First-principles data

Al2 Au2 La1 (space group P4/nmm)
functional: DFT (r2SCAN)
energy of formation: -0.83 eV/atom